Computed values

At the LAK with a full core hole on r2SCAN geometries level, an O atom (of a hydroxyl; neighbours In at 2.22 Å (which has 6 O), In at 2.26 Å (6 O), In at 2.60 Å (7 O); H at 0.975 Å; 0.97 Å from the defect) at interstitial H (charge +1; as a hydroxyl; nearest metals In at 2.6 Å, In at 2.7 Å, In at 2.8 Å, Ga at 2.9 Å and In at 3.5 Å) in amorphous In-Ga oxide (In:Ga = 3:1) (1 eV broadening, energy scale calibrated to ZnO's measured peak) (remark: not checked against measurements; a learned potential made the glass) shows a maximum cross-section σ_max of the 1st of 2 O K-edge absorption peaks of 1.31 Mb and a σ_abs at O K-edge peak 2 of 2 of 0.98 Mb.
According to r2SCAN with half a core hole, an O atom (neighbours Ga at 1.82 Å (which has 4 O), Ga at 1.98 Å (5 O), Ga at 2.00 Å (5 O)) in amorphous form of Ga₂O₃ (undefected host, quenched structure no. 4, broadening width 1 eV, energies corrected to reproduce the experimental peak in ZnO) (remark: not checked against measurements; a learned potential made the glass) has a maximum cross-section σ_max of the 1st of 3 O K-edge absorption peaks of 0.91 Mb, a σ_abs at O K-edge peak 2 of 3 of 0.88 Mb and an O K-edge NEXAFS cross section at the 3rd of 3 maxima of 1.32 Mb.
At the r2SCAN with half a core hole level, an O atom (neighbours Ga at 1.80 Å (which has 4 O), In at 2.06 Å (4 O), Zn at 2.06 Å (5 O); 3.22 Å from the defect) at an O vacancy (charge 0; the missing O was bonded to 3 In and 1 Ga; nearest metals Ga at 1.6 Å, In at 1.8 Å, In at 2.4 Å, In at 2.7 Å and In at 3.4 Å) in amorphous 3:1:1 indium-gallium-zinc oxide (1 eV broadening, energies calibrated against the measured ZnO peak) (remark: not checked against measurements; a learned potential made the glass) shows a maximum cross-section σ_max of the 1st of 3 O K-edge absorption peaks of 1.04 Mb, a σ_abs at O K-edge peak 2 of 3 of 0.74 Mb and an O K-edge NEXAFS cross section at the 3rd of 3 maxima of 0.70 Mb.
According to r2SCAN with half a core hole, an O atom (neighbours Ga at 1.84 Å (which has 4 O), Ga at 1.92 Å (4 O), In at 2.24 Å (5 O), In at 2.46 Å (6 O); 3.13 Å from the defect) at an O vacancy (charge +2; the missing O was bonded to 1 In, 1 Ga and 1 Zn; nearest metals Zn at 1.7 Å, In at 2.1 Å, Ga at 2.9 Å, Zn at 3.2 Å and Zn at 3.5 Å) in a-InGaZnO₄ (cooling rate 270 K/ps) (1 eV broadening, energies calibrated against the measured ZnO peak) (remark: not checked against measurements; a learned potential made the glass; includes a lasting rearrangement of the glass) has a maximum cross-section σ_max of the 1st of 2 O K-edge absorption peaks of 1.12 Mb and a σ_abs at O K-edge peak 2 of 2 of 1.02 Mb.
At the LAK with a full core hole on r2SCAN geometries level, an O atom (neighbours Ga at 1.90 Å (which has 5 O), Zn at 1.91 Å (5 O), In at 2.08 Å (5 O); 2.57 Å from the defect) at an O vacancy (charge +2; the missing O was bonded to 3 In and 1 Zn; nearest metals In at 2.4 Å, In at 2.5 Å, In at 2.6 Å, Zn at 2.8 Å and In at 3.5 Å) in amorphous 3:1:2 indium-gallium-zinc oxide (1 eV broadening, energies calibrated against the measured ZnO peak) (remark: not checked against measurements; a learned potential made the glass) shows a maximum cross-section σ_max of the 1st of 3 O K-edge absorption peaks of 1.14 Mb, a σ_abs at O K-edge peak 2 of 3 of 0.59 Mb and an O K-edge NEXAFS cross section at the 3rd of 3 maxima of 0.47 Mb.
At the LAK with a full core hole on r2SCAN geometries level, an O atom (neighbours Ga at 1.86 Å (which has 4 O), Ga at 1.87 Å (4 O), In at 2.12 Å (6 O)) in amorphous 2:1:1 indium-gallium-zinc oxide (undefected host, quenched structure no. 2, broadening width 1 eV, energies corrected to reproduce the experimental peak in ZnO) (remark: not checked against measurements; a learned potential made the glass) shows a maximum cross-section σ_max of the 1st of 3 O K-edge absorption peaks of 0.98 Mb, a σ_abs at O K-edge peak 2 of 3 of 1.07 Mb and an O K-edge NEXAFS cross section at the 3rd of 3 maxima of 0.37 Mb.
At the r2SCAN with half a core hole level, an O atom (neighbours Ga at 1.78 Å (which has 4 O), Zn at 1.91 Å (4 O), In at 2.08 Å (6 O)) in amorphous 1:3:6 indium-gallium-zinc oxide (undefected host, quenched structure no. 2, broadening width 1 eV, energies corrected to reproduce the experimental peak in ZnO) (remark: not checked against measurements; a learned potential made the glass) shows a maximum cross-section σ_max of the 1st of 2 O K-edge absorption peaks of 1.02 Mb and a σ_abs at O K-edge peak 2 of 2 of 0.74 Mb.
At the r2SCAN with a full core hole level, an O atom (neighbours Ga at 1.89 Å (which has 3 O), Zn at 1.98 Å (4 O), Zn at 2.06 Å (5 O), Zn at 2.08 Å (5 O); 2.72 Å from the defect) at an O vacancy (charge 0; the missing O was bonded to 3 Ga; nearest metals Ga at 1.4 Å, Ga at 1.6 Å, Ga at 3.3 Å, Zn at 3.3 Å and Zn at 3.3 Å) in amorphous In-Ga-Zn oxide (In:Ga:Zn = 1:3:2) (1 eV broadening, energy scale calibrated to ZnO's measured peak) (remark: not checked against measurements; a learned potential made the glass) shows a maximum cross-section σ_max of the 1st of 3 O K-edge absorption peaks of 0.81 Mb, a σ_abs at O K-edge peak 2 of 3 of 0.87 Mb and an O K-edge NEXAFS cross section at the 3rd of 3 maxima of 0.95 Mb.
At the LAK with a full core hole on r2SCAN geometries level, an O atom (neighbours Ga at 1.85 Å (which has 4 O), In at 2.04 Å (5 O), In at 2.22 Å (5 O); 2.87 Å from the defect) at an O vacancy (charge +2; the missing O was bonded to 3 In; nearest metals In at 2.3 Å, In at 2.5 Å, In at 3.0 Å, In at 3.2 Å and In at 3.5 Å) in amorphous In-Ga-Zn oxide (In:Ga:Zn = 10:1:1) (1 eV broadening, energy scale calibrated to ZnO's measured peak) (remark: not checked against measurements; a learned potential made the glass) shows a maximum cross-section σ_max of the 1st of 3 O K-edge absorption peaks of 0.70 Mb, a σ_abs at O K-edge peak 2 of 3 of 0.72 Mb and an O K-edge NEXAFS cross section at the 3rd of 3 maxima of 0.76 Mb.
At the r2SCAN with a full core hole level, an O atom (of a hydroxyl; neighbours Zn at 2.07 Å (which has 4 O), In at 2.22 Å (5 O); H at 0.998 Å; 1.0 Å from the defect) at interstitial H (charge +1; as a hydroxyl; nearest metals Zn at 2.5 Å, In at 2.6 Å, Ga at 2.7 Å, In at 2.8 Å and Zn at 2.9 Å) in amorphous 1:1:4 indium-gallium-zinc oxide (1 eV broadening, energies calibrated against the measured ZnO peak) (remark: not checked against measurements; a learned potential made the glass) shows a maximum cross-section σ_max of the 1st of 4 O K-edge absorption peaks of 0.70 Mb, a σ_abs at O K-edge peak 2 of 4 of 0.71 Mb, an O K-edge NEXAFS cross section at the 3rd of 4 maxima of 1.42 Mb and a peak absorption cross section σ_peak at the oxygen K edge (4th peak out of 4) of 0.43 Mb.
At the LAK with a full core hole on r2SCAN geometries level, an O atom (neighbours Zn at 1.90 Å (which has 5 O), In at 2.04 Å (5 O), In at 2.09 Å (6 O)) in amorphous 1:1:2 indium-gallium-zinc oxide (quenched configuration 1, free of defects, after an energy-lowering rearrangement, broadening width 1 eV, measured ZnO peak used as the energy calibration standard) (remark: not checked against measurements; a learned potential made the glass) shows a maximum cross-section σ_max of the 1st of 4 O K-edge absorption peaks of 0.80 Mb, a σ_abs at O K-edge peak 2 of 4 of 0.61 Mb, an O K-edge NEXAFS cross section at the 3rd of 4 maxima of 0.47 Mb and a peak absorption cross section σ_peak at the oxygen K edge (4th peak out of 4) of 0.43 Mb.
According to r2SCAN with half a core hole, an O atom (of a hydroxyl; neighbours In at 2.25 Å (which has 5 O), In at 2.30 Å (6 O), In at 2.35 Å (6 O); H at 0.996 Å; 1.0 Å from the defect) at interstitial H (charge +1; as a hydroxyl; nearest metals In at 2.6 Å, In at 2.6 Å, In at 2.9 Å, In at 3.0 Å and In at 3.2 Å) in amorphous In2O3 (1 eV broadening, energy scale calibrated to ZnO's measured peak) (remark: not checked against measurements; a learned potential made the glass) has a maximum cross-section σ_max of the 1st of 2 O K-edge absorption peaks of 0.80 Mb and a σ_abs at O K-edge peak 2 of 2 of 1.43 Mb.
According to r2SCAN with a full core hole, an O atom (neighbours Zn at 2.02 Å (which has 5 O), In at 2.09 Å (4 O), In at 2.32 Å (5 O), In at 2.33 Å (5 O); 2.53 Å from the defect) at an O vacancy (charge +2; the missing O was bonded to 1 In, 1 Ga and 1 Zn; nearest metals Zn at 2.1 Å, Ga at 2.4 Å, In at 2.5 Å, In at 3.0 Å and Zn at 3.0 Å) in amorphous 4:2:3 indium-gallium-zinc oxide (1 eV broadening, energies calibrated against the measured ZnO peak) (remark: not checked against measurements; a learned potential made the glass) has a maximum cross-section σ_max of the 1st of 4 O K-edge absorption peaks of 0.98 Mb, a σ_abs at O K-edge peak 2 of 4 of 0.65 Mb, an O K-edge NEXAFS cross section at the 3rd of 4 maxima of 0.50 Mb and a peak absorption cross section σ_peak at the oxygen K edge (4th peak out of 4) of 0.47 Mb.
According to r2SCAN with a full core hole, an O atom (neighbours Ga at 1.91 Å (which has 5 O), In at 2.09 Å (4 O), In at 2.13 Å (5 O); 3.06 Å from the defect) at an O vacancy (charge 0; the missing O was bonded to 2 In and 1 Ga; nearest metals In at 1.8 Å, In at 2.3 Å, Ga at 3.0 Å, Ga at 3.1 Å and Ga at 3.3 Å) in amorphous ternary oxide containing indium and gallium in a mole ratio of 1 to 1 (1 eV broadening, energies calibrated against the measured ZnO peak) (remark: not checked against measurements; a learned potential made the glass) has a maximum cross-section σ_max of the 1st of 3 O K-edge absorption peaks of 0.95 Mb, a σ_abs at O K-edge peak 2 of 3 of 0.71 Mb and an O K-edge NEXAFS cross section at the 3rd of 3 maxima of 0.66 Mb.
According to LAK with a full core hole on r2SCAN geometries, an O atom (neighbours In at 2.14 Å (which has 5 O), In at 2.15 Å (6 O), In at 2.18 Å (6 O), Ga at 2.28 Å (5 O)) in amorphous 2:1:2 indium-gallium-zinc oxide (undefected host, quenched structure no. 4, broadening width 1 eV, energies corrected to reproduce the experimental peak in ZnO) (remark: not checked against measurements; a learned potential made the glass) has a maximum cross-section σ_max of the 1st of 4 O K-edge absorption peaks of 1.01 Mb, a σ_abs at O K-edge peak 2 of 4 of 0.79 Mb, an O K-edge NEXAFS cross section at the 3rd of 4 maxima of 0.60 Mb and a peak absorption cross section σ_peak at the oxygen K edge (4th peak out of 4) of 0.32 Mb.
At the LAK with a full core hole on r2SCAN geometries level, an O atom (neighbours Zn at 2.05 Å (which has 6 O), In at 2.11 Å (5 O), In at 2.15 Å (5 O), In at 2.25 Å (6 O)) in amorphous 4:1:1 indium-gallium-zinc oxide (undefected host, quenched structure no. 1, broadening width 1 eV, energies corrected to reproduce the experimental peak in ZnO) (remark: not checked against measurements; a learned potential made the glass) shows a maximum cross-section σ_max of the 1st of 2 O K-edge absorption peaks of 1.01 Mb and a σ_abs at O K-edge peak 2 of 2 of 0.75 Mb.
According to r2SCAN with a full core hole, an O atom (of a hydroxyl; neighbours Ga at 1.92 Å (which has 4 O), Zn at 2.04 Å (4 O), In at 2.47 Å (6 O); H at 1.002 Å; 1.0 Å from the defect) at interstitial H (charge +1; as a hydroxyl; nearest metals Zn at 2.2 Å, Ga at 2.4 Å, In at 2.5 Å, In at 2.8 Å and In at 2.9 Å) in amorphous 5:1:3 indium-gallium-zinc oxide (1 eV broadening, energies calibrated against the measured ZnO peak) (remark: not checked against measurements; a learned potential made the glass) has a σ_peak of the O K-edge absorption (single peak) of 1.64 Mb.
According to r2SCAN with a full core hole, an O atom (neighbours Ga at 1.84 Å (which has 4 O), In at 2.21 Å (6 O), In at 2.36 Å (5 O)) in amorphous 5:1:6 indium-gallium-zinc oxide (undefected host, quenched structure no. 3, broadening width 1 eV, energies corrected to reproduce the experimental peak in ZnO) (remark: not checked against measurements; a learned potential made the glass) has a maximum cross-section σ_max of the 1st of 4 O K-edge absorption peaks of 1.02 Mb, a σ_abs at O K-edge peak 2 of 4 of 0.78 Mb, an O K-edge NEXAFS cross section at the 3rd of 4 maxima of 0.78 Mb and a peak absorption cross section σ_peak at the oxygen K edge (4th peak out of 4) of 0.60 Mb.